First-principles data

Task: estimate the r2SCAN+rVV10 result for C₂₂H₁₈CuEr₂N₂O₁₈ (space group P1̄, no. 2).
Answer: formation energy -0.87 eV/atom

Q: What does r2SCAN meta-GGA give for Cu₃SSe (space group Ama2, no. 40)?
A: The reflectance (450 nm) is 18 %, the reflectance (550 nm) is 16 %, the reflectance (633 nm) is 9 % and the reflectance (650 nm) is 8 %.

Task: estimate the r2SCAN meta-GGA result for Ga₂NiZr (space group I4mm, no. 107).
Answer: elastic constant (C11) 227 GPa, elastic constant (C12) 95.4 GPa, elastic constant (C13) 103 GPa, elastic constant (C33) 231 GPa, elastic constant (C44) 98.1 GPa and elastic constant (C66) 81.4 GPa

Task: estimate the r2SCAN meta-GGA result for Co2ZnIn5 (space group P42/m).
Answer: electrons per atom (filled shells, In 5p) 2.1 and band centre from the Fermi level (filled shells, In 5p) -3.65 eV